At the r2SCAN on HSE06 geometries level, Cd on Ga's site next to Zn on Ga's site in wurtzite GaN (P63mc) (charge -1, spin 1/2, about C1 symmetry, nucleus: N with 3 Ga at 1.92 to 1.93 Å and 1 Zn at 2.02 Å, 3.07 Å from the atom with the most spin) (remark: the sign means little, as η is near 1) shows a quadrupole coupling eQVzz/h of ¹⁴N of -0.29 MHz.